Computed values

Within r2SCAN, Pd<sub>3</sub>GdBa<sub>4</sub>O<sub>12</sub> (space group C2/m, no. 12) is found to have a DOS at E<sub>F</sub> of 0.41 per eV per atom. In<sub>2</sub>Ni (space group Fm-3m, no. 225) was studied in r2SCAN, where its shear modulus G equals 40.6 GPa, its Young's modulus of elasticity equals 106 GPa, its negative ratio of transverse to axial strain equals 0.31, its ρ<sub>calc</sub> equals 8.18 g/cm³, its bulk modulus B equals 92.4 GPa and its universal anisotropic index equals 0.04. SnLa<sub>2</sub>Cl<sub>2</sub> (space group P-3m1, no. 164) was studied in r²SCAN+rVV10, where its EFG tensor eigenvalue V<sub>zz</sub> for La equals 1.52 ×10²¹ V/m², its EFG asymmetry parameter η at the La site equals 0.00, its magnitude of e²qQ/h at the La site equals 7.57 MHz, its highest-frequency La NQR line equals 1.62 MHz, its EFG tensor eigenvalue V<sub>zz</sub> for Sn equals -1.37 ×10²¹ V/m² and its EFG asymmetry parameter η at the Sn site equals 0.00. Within r2SCAN, CaPd4Cu2 (space group I4/mmm) is found to have an avg. Bader vol. (Ca) of 12.2 Å³, an avg. Bader vol. (Pd) of 18.4 Å³ and an avg. Bader vol. (Cu) of 12.5 Å³.